First-principles data

Within DFT (r2SCAN), MgSc₃Au₂ (space group P4/mmm) is found to have a formation energy per atom of -0.6 eV atom⁻¹.

Within hybrid DFT (HSE06), Au₅Zn₄Pb (space group P4/mmm) (cell parameters taken from Au₅Zn₄Ge) is found to have a D(E) averaged from about 0.2 eV below to about 0.2 eV above EF of 0.229 states/eV per atom.

Within PET-MAD-S 1.6+D3(BJ) (machine-learned potential), KHgPS4 (space group I-4) (remark: doubtful: it relaxed to a cell whose proportions differ from the given one's by over 8%) is found to have a lowest zone-center optical phonon frequency (negative if imaginary) of -38.72 cm-1.

Within MS2, ZnTaNi₂ (space group P4/mmm) (remark: doubtful) is found to have a mean Fermi velocity ⟨vF⟩ of 4.004 10⁵ m/s.

In2Ga3P4Sb (space group Cm) (+1.2% uniaxial strain along [010]) was studied in DFT (r2SCAN), where its a-axis lattice constant equals 13.38 angstrom, its unit cell dimension b equals 4.125 angstrom, its unit-cell parameter c equals 9.958 angstrom, its calculated density equals 4.734 g/cm^3, its nearest-neighbor distance averaged over all atoms equals 2.428 angstrom and its min. P–1NN distance equals 2.367 angstrom.

Within r2SCAN+D3(BJ), PdTe₂Br₆ (space group P-1) is found to have a compression modulus of 11 GPa.

Li (space group I4/mmm) was studied in DFT (PBEsol), where its calculated density equals 0.570 g/cm^3, its nearest-neighbor distance averaged over all atoms equals 2.996 angstrom, its a-axis lattice constant equals 2.996 angstrom, its unit-cell parameter c equals 4.502 angstrom and its average distance from the Li site to its 12 nearest neighbors equals 3.059 angstrom. Measurements on Li (Im-3m) find a density of 0.53 g/cm³.

Within r2SCAN0, Ga₆P₂AsSb₃ (space group P3m1) (remark: doubtful) is found to have a calculated minimum vertical band gap of 0.575 eV.

Hf₄InBi (space group Cmmm) was studied in HSE12s, where its calculated E_gap equals 0.0 eV.

LaScWO₆ (space group P312) was studied in hybrid DFT (HSE06), where its calculated minimum vertical band gap equals 4.913 eV.

YRu2Cd3 (space group P6/mmm) was studied in hybrid DFT (HSE06), where its volume equals 20 Å^3/atom.

VSn4Se10 (space group P-3m1) was studied in HSEsol, where its net spin moment equals 0.1 Bohr magnetons per atom.